Formula, Symmetry, System, Method, Result
Rh2AuAl, P4/mmm, -, GGA-PBEsol, atomic volume 14.4 Å³ per atom
AgRuAu2, I-4m2, -, DFT-LDA, atomic volume 15.8 Å³ per atom
ordered Ge0.2Si0.8C, Cm, -, GGA-PBEsol, cell parameter a 10.28 Å; cell parameter along the b axis 2.989 Å; length of lattice vector c 8.036 Å; ρ 3.686 g/cm3; ⟨dNN⟩ 1.773 Å; cell angle beta (conventional cell) 116.7 deg
TiCoIrAl, Pmmm, with the lattice vectors of TiCoNiAl, LAK, DOS within ~0.2 eV of EF 0.286 states/eV per atom; average Fermi velocity 4.527 10⁵ m/s; spin polarization P close to the Fermi level 85.72 %; maximum site-projected spin moment 1.281 Bohr magnetons
K2PdO2, Cmc2_1, -, r²SCAN, lowest zone-centre optic mode frequency (negative when imaginary) 24.44 cm-1
MoB3 (molybdenum triboride), R-3m, (0001)-plane biaxial strain: +1.6%, GGA-PBEsol, lowest zone-centre optic mode frequency (negative when imaginary) 246.2 cm-1
BaMgTl2Cl6, R-3, with the lattice vectors of SrMgTl2Cl6, GAM, εs 13.3
YGaAl2N4, Pmm2, under uniaxial strain of +1.2% in the [010] direction, HSE, calculated bandgap 3.09 eV